| Compound | Symmetry | lab value | Functional | Formation enthalpy [eV per atom] |
|---|---|---|---|---|
| AuGeN | R-3m | - | r2SCAN | 0.03 |
| Mg2ZrSe4 | Cmmm | - | r2SCAN+rVV10 | -1.49 |
| Nb7Ge3 | P6_3/mmc | - | r2SCAN | -0.21 |
| CrSnF7 | P2_1 | - | r2SCAN+U+rVV10 | -2.80 |
| TiSnO4 | P21/c | - | r2SCAN+rVV10 | -2.62 |
| AgInI4 | I-4 | - | r2SCAN | -0.55 |
| Mg3TiO5 | R-3m | - | r2SCAN+rVV10 | -3.16 |
| C13Bi24 | P-3 | - | r2SCAN+rVV10 | 0.03 |
| Cu3NiO6 | P-3m1 | - | r2SCAN+U | -0.67 |
| Ca3TiOS4 | P-1 | - | r2SCAN | -2.38 |
| Ti5Ge | Cmcm | - | r2SCAN | -0.26 |
| PtGaSi2 | C2/m | - | r2SCAN | -0.34 |
| SrSO4 | I-42m | SrSO4 (Pnma): formation enthalpy -1453.1 kJ/mol (298 K) | r2SCAN | -2.40 |
| Sn2VO3(BO3) | P1 | - | r2SCAN+rVV10 | -1.91 |
| CaAgCuCl4 | P2_1/c | - | r2SCAN | -1.51 |
| Ta4Co8CuAl3 | Pm-3m | - | r2SCAN | -0.38 |
| Eu2Y2Se5 | C2/m | - | r2SCAN | -2.26 |
| CrTiO4 | Cc | - | r2SCAN+U | -2.63 |
| La2PtGe2 | C2/m | - | r2SCAN | -1.10 |
| K2NaYAl2V8Si14O46 | P1 | - | r2SCAN+U+rVV10 | -2.89 |
| wurtzite LiCl | - | LiCl (Fm-3m): formation enthalpy -408.6 kJ/mol, or -2.117 eV/atom (298 K) | r2SCAN | -2.07 |
| WSi3 | I4/mmm | - | r2SCAN | -0.11 |
| Co2GaTaS6 | I4_1/amd | - | r2SCAN+rVV10 | -0.69 |
| Ag4WO5 | P42_12 | - | r2SCAN | -1.03 |
| Cu2ZrGeO6 | C2/m | - | r2SCAN | -1.93 |
| Ba6In4NOF25 | Pm | - | r2SCAN | -3.30 |
| thortveitite-type Sc2Si2O7 | - | - | r2SCAN | -3.44 |
| Mn2MoO6 | P-1 | - | HSE06 | -1.89 |
| Sc2Fe3Rh | R-3m | - | r2SCAN | -0.39 |
| CaLaMgTaO6 | P2_1 | - | r2SCAN | -3.41 |
| GeSb4Se4 | P-3m1 | - | r2SCAN+D4 | -0.17 |
| La2NbAg | P4/nmm | - | r2SCAN | -0.02 |